Ge$_4$SF$_6$ in R3, #146 | r²SCAN+rVV10 | harmonic mean of the directional hole effective masses: 1.108 m_e
MgCd$_5$Se$_6$ in C222, #21 | GLLB-SC | harmonic mean of the directional hole effective masses: 0.320 m_e
C$_{12}$H$_{16}$NiO$_2$Se$_8$ in P$\bar{1}$, #2 | rVV10 (remark: doubtful: the gap is so narrow that the bands may be inverted) | harmonic mean of the directional hole effective masses: 2.030 m_e
Pb$_3$SnTe$_4$ in Cmmm, #65 | PBEsol (remark: doubtful: the gap is so narrow that the bands may be inverted) | harmonic mean of the directional hole effective masses: 0.058 m_e
SbI3Cl8 in P-1 | rev-vdW-DF2 (remark: doubtful) | harmonic mean of the directional hole effective masses: 2.820 m_e
CsCl-type strontium monoselenide in Pm$\bar{3}$m, #221 | GLLB-SC | harmonic mean of the directional hole effective masses: 0.430 m_e
Mg$_2$Hg$_3$Te$_5$ in I$\bar{4}$m2, #119 | PBEsol (remark: doubtful: the gap is so narrow that the bands may be inverted) | harmonic mean of the directional hole effective masses: 0.088 m_e
AuAsS$_4$ in C2/c, #15 | OFR2 | harmonic mean of the directional hole effective masses: 1.972 m_e